| compound | system | method | remark | result |
|---|---|---|---|---|
| amorphous Ta3N5 | reaction Ta-N + NH3 → Ta-NH2 + H-N of one molecule with one Ta-N bond, at one 2.06 Å bond picked as typical, with the attacked Ta bonded to 5 N, and the leaving N to 4 Ta at angles of 100°, 112° and 134° to the bond | r2SCAN+rVV10 | a learned potential made the glass; other bonds change too; the attacked bond doesn't fully break | ZPE correction to the barrier measured from the separated reactants (free gas and empty glass) -0.01 eV; ΔZPE of reaction (vs. free molecule + bare glass) 0.11 eV |
| SiO2(0001) (α-quartz, 9.7 geminal SiOH/nm²) | etch step (*O)SiF3 + HCl(g) + NH3(g) → *OH + NH3(g) + SiClF3(g) (HCl breaking the last Si-O back bond, with NH3 as the proton's relay; once the site has reacted with 1 HF), cell area 1.44 nm² | r2SCAN+rVV10 | the saddle covers only a later part of the step | zero-point energy correction to the TS energy with respect to the isolated reactants 0.23 eV |
| bare hexagonal La2O3(0001) | etch step COF2(g) → COF (on 1 La and 1 O) + F (on 3 La), with the surface's La-O formed (COF2 breaking its C-F bond), 1.20 nm² cell | r2SCAN+rVV10 | the saddle covers only a later part of the step | zero-point energy correction to the TS energy with respect to the isolated reactants 0.03 eV |